Calculated properties

Within LDA, La$_{2}$MnCoSi$_{6}$ [Amm2] (-2.25% biaxial strain parallel to (001)) is found to have a computed energy gap of 0.00 eV.
Within PBEsol, Cd$_{3}$Al$_{2}$Te$_{6}$ [R3] is found to have a static dielectric constant ε$_{0}$ of 10.9.
Within PBEsol, rocksaline MgMoN$_{2}$ is found to have a lowest zone-centre optic mode frequency (negative when imaginary) of 121.6 cm-1.
In experiments on SnO2 (cassiterite, P42/mnm), the density is 6.993 g/cm³. SnO$_{2}$ [C2/m] was studied in r2SCAN, where its crystallographic density D$_{x}$ equals 5.956 g/cm^3, its mean distance to the closest neighbouring atom equals 2.041 Å, its lattice parameter a equals 5.925 Å, its b-axis lattice constant equals 8.845 Å, its lattice parameter c equals 5.579 Å and its cell angle beta (conventional cell) equals 120.4 degrees.